DFT results

| compound | system | functional | remark | initial-state O 1s core-level binding energy shift relative to the O average in the defect-free film [eV] | initial-state oxygen 1s core-electron binding energy minus that of the same atom without the defect [eV] |
|---|---|---|---|---|---|
| amorphous InGaZnO₄ quenched at 3 K/ps | O atom (bonded to 1 In and 2 Ga; 3.15 Å from the defect) at an O vacancy holding one H (charge +1; as H on metal; the missing O was bonded to 2 Ga and 1 Zn; nearest metals Ga at 1.7 Å, Zn at 1.8 Å, Ga at 2.1 Å, Zn at 3.6 Å and In at 3.6 Å) | r2SCAN | not checked against measurements; a learned potential made the glass; includes a lasting rearrangement of the glass; without the cell's charged background, about 0.2 eV higher per unit of positive charge; with the core hole its sign may differ | 0.10 | -0.01 |